When a neutral manganese-on-silicon antisite defect (Mn_Si) in Fe1 Mn1 Si2 (No. 123) (supercell of 32 atoms) is calculated with r²SCAN, the average nearest-neighbor outward relaxation at the defect site is 0.039 Å and the maximum change in position of a host atom is 0.081 Å.

We ran PET-OMat-S (machine-learned potential) on indium on the zinc site (In_Zn) (next to 4 Au, 4 Ir and 6 Zn) in Au1 Ir2 Zn3 (No. 123) (on 1 of 12 sublattice sites) and found that its substitution energy is 0.46 eV.